DFT results

rhombohedral yttrium oxyfluoride, Sc dopant on an Y site (Sc_Y)
functional: DD-RSH-CAM
remark: less sure for a partly filled d or f shell; the carriers may be the host's own; a charge may not be stable; the host's gap may be too wide
transition level above valence band (+3/+2): 1.64 eV
transition level below conduction band (+3/+2): 6.88 eV
transition level above valence band (0/-2): 7.51 eV
transition level below conduction band (0/-2): 1.01 eV

wurtzite AlN with Zn on 16.7% of the cation sites and Ti on 16.7% of the cation sites, (0001) film at +3% biaxial strain, one quasi-random Al32Zn8Ti8N48 cell, uniform polarization reversal through the layered hexagonal structure
functional: r2SCAN
remark: the same calculation in r2SCAN+rVV10 missed its lab check; real films switch at far lower fields
intrinsic coercive field from the path's steepest slope (forward): 16.5 MV/cm
intrinsic coercive field from the path's steepest slope (backward): 15.9 MV/cm

zincblende indium phosphide (#216), P–S defect pair (P_In–S_P), charge +1, C3v symmetry, local vibrational mode: the 6th highest of 6 found about its light atoms, 2-fold degenerate, in a phonon gap
functional: r2SCAN
remark: further local modes may be missing
share of the mode's kinetic energy (on an In 2.52 Å from the defect's S, the 3rd highest in share of 3 such): 0.04
share of the mode's kinetic energy (on a nearby In, the higher in share of 2 such): 0.04
share of the mode's kinetic energy (on a nearby In, the lower in share of 2 such): 0.04
share of the mode's kinetic energy (on a P 2.27 Å from the defect's P, the 3rd highest in share of 3 such): 0.03

hydroxylated (0001) surface of α-Al₂O₃ at a bridging OH coverage of 15.3 nm⁻², band of the symmetric Si-C stretch of CH3 bonded to Si (one mode per cell) at the reacting site before the step O-SiMe3* + Al2Me6 → O-Al2Me5* + SiMe4 (earlier: SiMe3(NMe2) binds at O-H and loses NMe2 as HNMe2), supercell cross-section 1.4 nm²
functional: r2SCAN+rVV10
mean length of the stretching bonds: 1.882 Å
Cartesian force constant between the bond's two atoms (along the bond): 13.7 eV/Å²
share of the named motion in the band: 61 %

pristine cobalt (0001) substrate, Cl atom (bonded to Ti, and to Co of the surface; one of 2 alike) of intact adsorbed TiCl4, coverage = 1.19/nm2
functional: r2SCAN on r2SCAN+rVV10 geometries
Bader charge of Cl (ground state): -0.61 e
Bader charge of Cl (with the core hole, counting its charge): -0.04 e
adsorbate's gain of Bader electrons with the core hole (which overstates the charge transfer): 0.64

zinc-blende GaAs (F-43m), As on Ga's site next to Ga on As's site, charge +1, spin 1/2, about Cs symmetry, nucleus: As with 4 Ga at 2.44 to 2.48 Å, 3.98 Å from the atom with the most spin, mean of 2 alike
functional: HSE06
remark: probably depends on the cell's size; sensitive to the k-mesh
quadrupole coupling eQVzz/h of ⁷⁵As: 16.2 MHz
field-gradient asymmetry η: 0.59
net spin on the atom (in its Voronoi cell): 0.071 electrons
net s spin on the atom (in its PAW sphere): 0.003 electrons
net p spin on the atom (in its PAW sphere): 0.039 electrons
net d spin on the atom (in its PAW sphere): 0.001 electrons

a-In–Ga–Zn–O with cation ratio In:Ga:Zn = 3:1:1, In atom (bonded to 5 O at 2.03 to 2.35 Å) (the higher in coupling of 2 such), defect-free, melt-quenched sample 7
functional: LAK on r2SCAN geometries
remark: such values missed their lab check, which had only other elements; a learned potential made the glass
quadrupole coupling C_Q of ¹¹⁵In: 271 MHz

Al on In's site with added F near the interface of amorphous HfO2 on amorphous In2O3, 0.3 Å into the amorphous In2O3 from interface 1
functional: r2SCAN
remark: one site in one model; shallow levels aren't counted; the passivant doesn't stay bonded at the defect; its depth differs with its charge
stable charge with the Fermi level at the VBM of amorphous In2O3: 0.00 e
stable charge with the Fermi level at the CBM of amorphous In2O3: -1 e